* GaBPSb in No. 8, Ge-on-P substitution (GeP) (next to 1 B), 1 of 6 replaced: HSE06 D(E) averaged from about 0.4 eV below to about 0.4 eV above E_F 0.100 states/eV per atom
* γ-gallium selenide in No. 160, Zn-on-Se substitution (ZnSe) (site 2 of 2), 1 of 14 replaced: r2SCAN+D3(BJ) cell length a 3.786 Å, lattice parameter c 23.69 Å, mean dopant-site bond length (CN = 3) 2.438 Å, change in average atomic volume 0.151 %